Computed values

According to PBE0, the Mg_Hf–In_Hf complex in monoclinic HfO2 (remark: the host may rearrange around In_Hf–Mg_Hf(0)) has a (-1/0) defect level above the top of the valence band of 1.37 eV.
At the r2SCAN level, the (100) surface of OsSbS (space group P21/c) (ending in Sb over Os, from the bulk band edges) shows an electron affinity (EA) of 3.56 eV.
At the r2SCAN level, the P_Te–In_Cd complex in CdTe shows a binding energy (In_Cd (q = +1) + P_Te (q = -1) -> (In_Cd–P_Te) (q = 0), > 0 is attractive) of 0.55 eV.
At the r²SCAN+rVV10 level, BaCaZn (space group Cmcm) shows an atomic volume of 38.1 Å³ per atom.
At the r²SCAN with HSE06 band edges level, a N_O center in Ca2VO4Cl (space group Pbcm) (on the 8e position, fractional coordinates 0.46, 0.23, 0.62) shows a (+2/+3) defect level above the top of the valence band of 0.39 eV, a (+2/+3) defect level below the bottom of the conduction band of 4.54 eV, a (+1/+2) defect level above the top of the valence band of 0.78 eV, a (+1/+2) defect level below the bottom of the conduction band of 4.15 eV, a (0/+1) defect level above the top of the valence band of 1.75 eV and a (0/+1) defect level below the bottom of the conduction band of 3.18 eV.
At the PBE0 level, the W_In–N_O complex in InGaZnO4 (space group P2/m) (chemically ordered alloy) (remark: N_O–W_In(+5) is lower with its parts further apart; the host may rearrange around N_O–W_In(+5); N_O–W_In(+5) may not be converged) shows a (+2/+5) defect level above the top of the valence band of 0.84 eV.
At the r²SCAN+U level, a V_O (q = 0) center in CaNi2O4 (space group P2/c) (Wyckoff site 4g, x = 0.3, y = 0.18, z = 0.59, oxygen-rich environment) shows an E_form of 1.91 eV.
At the r2SCAN level, a random alloy of ScSi0.5Ga0.5 (space group Cmcm) shows an atomic volume of 19.0 Å³ per atom.
According to r²SCAN+rVV10 with HSE06 band edges, a Fe_Sn center in chalcopyrite CdSnP2 (space group I-42d) (optimal growth conditions for forming the defect) has a formation energy (charge +2, Fermi level at VBM) of 2.54 eV, a formation energy (charge +1, Fermi level at VBM) of 2.19 eV, a formation energy (charge 0, Fermi level at VBM) of 2.34 eV, a formation energy (charge -1, Fermi level at VBM) of 2.52 eV, a formation energy (charge -2, Fermi level at VBM) of 3.77 eV and a formation energy (charge -3, Fermi level at VBM) of 5.84 eV.
At the HSE06 level, a (001) slab of CaMg3SiN4 (space group I41/a) (Ca termination above N, from the bulk band edges) shows a valence band maximum below the vacuum level of 3.79 eV.
At the r²SCAN+rVV10 level, a V_O (q = 0) center in S8O (space group Pca21) (oxygen chemical potential at its upper limit) shows an E_form of 1.44 eV.
At the r2SCAN level, a small electron polaron in KCa4(BO3)3 (space group Ama2) shows an E_trap of 0.70 eV, an energy level below the conduction band minimum of 2.87 eV and an energy cost of the lattice distortion of 2.17 eV.
According to r²SCAN+rVV10, a (101) slab of BiSbS3 (space group Pnma) (S termination above S) has a surface energy γ of 0.37 J/m^2.
At the HSE06 level, Hf_i diffusion in ZrO2 (space group P21/c) (monoclinic, 4+ charge state) shows an E_mig along [1 0 0] of 2.09 eV.
According to r2SCAN, a (10-10) slab of Mg2B (space group P-3m1) (a half layer of Mg termination above MgB) has a work function of 3.60 eV.
At the HSE06 level, a (101) slab of Ag2Ti2P2S11 (space group Pnma) (2 S termination above AgS3, from the bulk band edges) shows a valence band maximum below the vacuum level of 6.17 eV.
According to r²SCAN+rVV10, the (105) surface of AuInSe2 (space group I-42m) (ending in Se over Au and In, from the bulk band edges) has an electron affinity (EA) of 4.15 eV.
According to r²SCAN with HSE06 band edges, an Er_Cd center in CdGeP2 chalcopyrite (optimal growth conditions for forming the defect) has a formation energy (charge +1, Fermi level at VBM) of 0.86 eV, a formation energy (charge 0, Fermi level at VBM) of 2.48 eV, a formation energy (charge -1, Fermi level at VBM) of 4.19 eV, a formation energy (charge -2, Fermi level at VBM) of 6.39 eV and a formation energy (charge -3, Fermi level at VBM) of 8.35 eV.
According to r²SCAN+U, a (100) slab of Nb9WO25 (space group C2) (O termination above Nb, O (out of NbO), a half layer of O, Nb (out of NbO), O, O and O) has a mean tensile surface stress (τ_11 + τ_22)/2 of 2.1 N/m.
At the r²SCAN+rVV10 level, Ba2Cu2Ga (space group R-3m) shows a layer thickness between outermost atomic planes of 5.23 Å, a layer strain upon isolation from the bulk of 0.9 %, a repeat distance per layer in the bulk of 9.42 Å and a nearest atom-pair distance across the interlayer gap of 4.05 Å.
According to r²SCAN with HSE06 band edges, a V_Sr center in SrBe3O4 (space group P-62c) (remark: further charges may be stable) has a number of unpaired electrons in the -1 charge state of 1 and a number of unpaired electrons in the -2 charge state of 0.00.
According to HSE06, a N_i center in AlN (remark: shallow levels aren't counted) has a highest stable charge state q_max of 3 e and a lowest stable charge state of -3 e.
According to r2SCAN, a (100) slab of V2Se (space group C2/m) (Se termination above V) has a mean tensile surface stress (τ_11 + τ_22)/2 of -0.4 N/m.
At the r2SCAN level, a V_Zn (q = 0) center in L21 Ni2ZnGe (zinc chemical potential at its upper limit) (remark: ends as Ni on Zn's site beside a vacancy of Ni) shows an E_form of 0.11 eV.